Simulation summary

When Ir on the Pt site (site 1 of 4) in AgPt9V2 (P4/mmm) (substituted fraction x = 1/18) is calculated with r2SCAN+rVV10, the substitution energy E_sub is 0.84 eV.

We ran HSE06 on Se substituting for As (site 3 of 3) in Al6P2As3Sb (P3m1) (1 in 12) and found that its substitution energy E_sub is 0.74 eV.

We ran PBEsol on Ge on the In site (site 1 of 4) in Al3AsIn4P6 (R3m) (substituted fraction x = 1/12) (remark: doubtful) and found that its substitution energy E_sub is 1.08 eV.

We ran PBEsol on Ge on the Sn site (site 2 of 2) in PtS3Se3Sn2 (P3m1) (substituted fraction x = 1/8) (remark: doubtful: it includes the strain energy of another functional's geometry) and found that its substitution energy E_sub is 0.68 eV.

We ran PET-OMAD-S (machine-learned potential) on Hf on the Ti site in L21 AlCu2Ti (substituted fraction x = 1/8) and found that its substitution energy E_sub is -0.01 eV.

We ran r2SCAN on Pb on the Al site in AlNO2Zn2 (Cmc2_1) (substituted fraction x = 1/6) and found that its substitution energy E_sub is 6.60 eV.

When S on the N site (site 1 of 2) in CN3Ti8 (P-4m2) (substituted fraction x = 1/6) is calculated with LDA (remark: doubtful: it includes the strain energy of another functional's geometry), the substitution energy E_sub is 2.57 eV.

When Cd on the Ir site in iridium oxide (P4_2/mnm) (substituted fraction x = 1/8) is calculated with SCAN (remark: doubtful: it includes the strain energy of another functional's geometry), the substitution energy E_sub is 0.90 eV.

We ran HSE06 on Zn on the Al site (5-fold site) in Ag2Al3La2 (C2/m) (substituted fraction x = 1/12) and found that its substitution energy E_sub is 0.28 eV.

We ran HSE06 on Na on the Ca site in CaGe2Rh2 (I4/mmm) (substituted fraction x = 1/5) and found that its substitution energy E_sub is 1.60 eV.

We ran WC on Cd on the Au site in AuCa2Pd3Si4 (P-4m2) (substituted fraction x = 1/4) (remark: doubtful: it includes the strain energy of another functional's geometry) and found that its substitution energy E_sub is 0.88 eV.

We ran MS-B86bl on Pb on the Mg site in Bi4MgRh2 (R-3m) (substituted fraction x = 1/4) (remark: doubtful: it includes the strain energy of another functional's geometry) and found that its substitution energy E_sub is 0.86 eV.

When Br on the Se site in SeTeY2 (R3m) (substituted fraction x = 1/7) is calculated with HSE06, the substitution energy E_sub is 2.33 eV.

We ran r2SCAN on La on the Ca site in CaRh3Sn2 (P6mm) (substituted fraction x = 1/6) and found that its substitution energy E_sub is -1.11 eV.

When Li on the Ge site (site 2 of 2) in BiGe2ScSe5 (P3m1) (substituted fraction x = 1/8) is calculated with HSE06 (remark: doubtful: it includes the strain energy of another functional's geometry), the substitution energy E_sub is -1.76 eV.

We ran PET-OMat-S (machine-learned potential) on In substituting for Si in TiNb2Si2 (P4/mbm) (1 in 12) and found that its substitution energy E_sub is 2.55 eV.

We ran r2SCAN+D3(BJ)-ATM+SOC on La on the Sc site (site 1 of 2) in C2InSc4Sn (P-6m2) (substituted fraction x = 1/16) and found that its substitution energy E_sub is 1.85 eV.

We ran r2SCAN on Au on the Pd site (10-fold site) in As4Co2Pd2Ti3 (Pm) (substituted fraction x = 1/6) and found that its substitution energy E_sub is 0.93 eV.

When Au substituting for Rh (14-fold site) in Sc3RhPt3 (R-3) (1 in 4) is calculated with PET-OMat-S (machine-learned potential), the substitution energy E_sub is -0.16 eV.

When Mo on the Y site in beta-yttrium disilicate (substituted fraction x = 1/6) is calculated with r2SCAN+rVV10, the substitution energy E_sub is 6.41 eV.

When Pt on the Ti site in anatase (titanium dioxide) (substituted fraction x = 1/10) is calculated with PBEsol, the substitution energy E_sub is 8.74 eV.

When Dy on the Y site in YZr11 (P6/mmm) (substituted fraction x = 1/4) is calculated with r2SCAN (remark: doubtful), the substitution energy E_sub is 0.11 eV.

When Mn on the Mg site in anti-bixbyite magnesium nitride (substituted fraction x = 1/24) is calculated with PET-OMat-S (machine-learned potential), the substitution energy E_sub is 1.47 eV.

When As on the Si site (5-fold site) in CuSi3Sr (I4mm) (substituted fraction x = 1/27) is calculated with r2SCAN, the substitution energy E_sub is -0.08 eV.